compound; symmetry; functional; volume per atom [A^3/atom]
AgPd5AlGa intermetallic; I4mm, no. 107; r2SCAN; 14.9